{"compound": "WC", "space_group": "No. 187", "system": "isostructural with WC, [1-100] shear on (0001), isotropic pressure held at 4 GPa, remaining stresses relaxed, stress and strain in excess of their hydrostatic values", "method": "r2SCAN", "length of the most stretched W–C bond at 0% shear strain [Å]": 2.192, "length of the most stretched W–C bond at 1.4% shear strain [Å]": 2.208, "length of the most stretched W–C bond at 3.5% shear strain [Å]": 2.233, "length of the most stretched W–C bond at 7% shear strain [Å]": 2.280, "length of the most stretched W–C bond at 10.5% shear strain [Å]": 2.340, "length of the most stretched W–C bond at 12.2% shear strain [Å]": 2.379}